DFT results

Formula	Case	Theory	Spontaneous polarization P_s (half the switched charge along c) [μC cm⁻²]	Average relative displacement of anions and cations on polarization reversal [Å]	Effective charge of an anion over its travel [e]
wurtzite AlN with Mg on 18.8% of the cation sites and compensating vacancies on 6.25% of the N sites	stress-free, one quasi-random Al39Mg9N45 cell, uniform polarization reversal through the layered hexagonal structure	r²SCAN+rVV10	111.3	1.080	-2.99